First-principles data

When a Si dangling bond (backed by two O and one Si) near the interface of SiO2 on Si(111) (1.4 Å into the amorphous SiO2 from interface 1, total charge 0, reaction: Si-H → bare Si + H in a nearby bond) is calculated with HSE (remark: one path at one site in one model; this method missed its lab check), the forward barrier is 3.44 eV.
We ran RPBE on a threefold-coordinated Ga with a dangling bond, bonded to two As and one O, near the interface of Al₂O₃ on the cation-terminated In₀.₅Ga₀.₅As(001) surface (0.5 Å into the In0.5Ga0.5As from interface 2, the lower cation-terminated (001) face of In0.5Ga0.5As against Al2O3, total charge 0, reaction: Ga-H → bare Ga + H on a nearby anion) (remark: one path at one site in one model; not checked against measurements) and found that its forward barrier is 0.88 eV.
When an N dangling bond bonded to two Ga and one Al, close to the interface of Si₃N₄ on polar Al₀.₂₅Ga₀.₇₅N faces (1.0 Å into the Al0.25Ga0.75N from interface 2, the N face, (000-1), of Al0.25Ga0.75N against Si3N4, total charge 0, reaction: N-H → bare N + H on a nearby anion) is calculated with r²SCAN (remark: one path at one site in one model; the bonds that change differ from those named; not checked against measurements), the forward barrier is 0.67 eV, the reverse barrier is 1.23 eV and the reaction energy (final less initial state) is -0.57 eV.
When a Ge dangling bond (backed by two Si and one Ge) near the interface of SiO2 on relaxed Si0.5Ge0.5(001) (0.5 Å into the Si0.5Ge0.5 from interface 2, total charge 0, reaction: Ge-H + NH3 → Ge-NH2 + H2) is calculated with r2SCAN+rVV10 (remark: one path at one site in one model; an end point may not be fully relaxed; the path dips below its start; not checked against measurements), the forward barrier is 1.45 eV and the reaction energy (final less initial state) is 1.20 eV.
We ran r²SCAN on a Si dangling bond (backed by three Si) near the interface of HfSiO4 on Si(001) (0.5 Å into the Si from interface 2, the lower (001) face of Si against HfSiO4, total charge 0, reaction: Si-F + H2O → Si-OH + HF) (remark: one path at one site in one model; an end point may not be fully relaxed; not checked against measurements) and found that its forward barrier is 0.58 eV, its reverse barrier is 0.61 eV and its reaction energy (final less initial state) is -0.03 eV.